Computed values

Within PBE0, trigonal Bi2Sb4SeTe8 [P3m1, no. 156] (under +6.75% shear between [1-100] and [11-20]) is found to have a computed lowest direct band-gap energy E_dir of 0.848 eV. orthorhombic SrCaZnP2 [Cmc2_1, no. 36] (biaxial ε∥ = -1%, (001) plane) was studied in PBEsol0, where its computed lowest direct band-gap energy E_dir equals 2.435 eV. Within DD-RSH-CAM, lithium niobate-type MgTiO3 (biaxial ε∥ = -2%, (0001) plane) is found to have a computed lowest direct band-gap energy E_dir of 6.936 eV. Measurements on unstrained MgTiO3 (geikielite, R-3) find a band gap of 3.7 eV. Within r2SCAN+D4, triclinic C6H5BrN2 [P-1, no. 2] (pressure: 2 GPa) is found to have a computed lowest direct band-gap energy E_dir of 2.098 eV. monoclinic Al2Ga2SnO8 [C2/m, no. 12] was studied in BLYP, where its computed lowest direct band-gap energy E_dir equals 2.939 eV. Within HSEsol, RbK5P2 [P3m1] is found to have a computed lowest direct band-gap energy E_dir of 0.901 eV. Within DFT-PBEsol, Na2AgPS4 [I-4] is found to have a computed lowest direct band-gap energy E_dir of 1.693 eV. Within DFT-r2SCAN, monoclinic Ag3PTe2S2 [Pc, no. 7] is found to have a computed lowest direct band-gap energy E_dir of 1.199 eV. Within DFT-HSE06, monoclinic CsKI2O6 [Pm, no. 6] is found to have a computed lowest direct band-gap energy E_dir of 4.211 eV and a median energy of optical transitions of 10.10 eV. monoclinic Sc3BiSeS5 [P2_1/m, no. 11] was studied in DFT (LDA), where its computed lowest direct band-gap energy E_dir equals 1.302 eV. orthorhombic AgC4N3 [Ima2, no. 46] (biaxial ε∥ = -0.8%, (010) plane) was studied in HSE06+D3(BJ), where its computed lowest direct band-gap energy E_dir equals 4.641 eV. Within HISS+SOC, CuAuBi2Te6 [Cm] (+0.8% uniaxial strain along [001]) (remark: doubtful: the gap is so narrow that the bands may be crossed or inverted) is found to have a computed lowest direct band-gap energy E_dir of 0.182 eV.